Simulation summary

crystal  symmetry  functional  remark  energy of mixing from Sc3AlN4 and Sc3TiN4 in the Pm-3m structure [meV/atom]
AlTiSc₆N₈  #225  WC  doubtful: it includes the strain energy of another functional's geometry  11.33